r²SCAN run on YRu6As4 [P-6m2] finished: ρ × λ (worst axis) = 36.2 ×10⁻¹⁶ Ω m²
r²SCAN run on CrMnAs2 [Pmma, #51] finished: ρ × λ (worst axis) = 23.5 ×10⁻¹⁶ Ω m², spin polarization P of the electric current = 66 %
r²SCAN run on V5Mn4Rh [P4/mmm, #123] finished: ρ × λ (worst axis) = 14.4 ×10⁻¹⁶ Ω m², spin polarization P of the electric current = -68 %
r²SCAN run on CaLa3Au4 [I4/mmm, #139] finished: ρ × λ (worst axis) = 15.3 ×10⁻¹⁶ Ω m²